Computed values

Within transition-state theory on rev-vdW-DF2//r2SCAN+rVV10, the reaction [C3H7Cl2Si]* + MoCl5 → Cl* + [C3H7Cl2Si]MoCl4* at a full inhibitor layer of trichloro(propyl)silane (bound by Si(nPr)Cl3 → SiC3H7Cl2* + Cl*; 1.7 per nm²) on bare TiN(100) (1.78 nm² cell, gas at 10 Pa) (remark: not checked against measurements; from a constrained structure, not a true saddle; the top lies beyond the product, and no barrier on the way was located; with estimated vibrations) is found to have a log10(forward TOF / s⁻¹) at 400 °C, without the back reaction of 4.1. Within transition-state theory on optB88-vdW//r2SCAN+rVV10, the reaction MoO2Cl2 → MoO2Cl* + Cl* at a full inhibitor layer of CF3COOH (bound by CF3COOH → C2OF3* + O* + ½ H2; 3.9 per nm²), less one molecule per cell, on clean Mo(110) (1.54 nm² supercell, gas pressure 10 Pa) (remark: not checked against measurements; no saddle was found; the products lie above the transition state; with estimated vibrations) is found to have a log10(forward TOF / s⁻¹) at 400 °C, without the back reaction of 4.2.